[rev-vdW-DF2] clean Si(001)-2×1, band of the Ge-P stretch of PH2 bonded to Ge (one mode per cell) at the reacting site after the step PH3(g) → PH2* + H* (at the two atoms of one dimer (bare Ge and bare Ge)), 2.4 nm² cell (remark: not checked against measurements; the product may have lower forms): infrared intensity (per cell, field normal to the surface) = 0.8 km/mol
[r²SCAN+rVV10] α-cristobalite SiO2(101) with 4.9 single silanols per nm², band of the O-H stretch of weakly hydrogen-bonded OH bonded to Si (2 modes per cell) at the reacting site before the step O-H* + HfCl4 → O-HfCl3* + HCl, 1.6 nm² cell (remark: not checked against measurements): infrared intensity (per cell, field normal to the surface) = 36 km/mol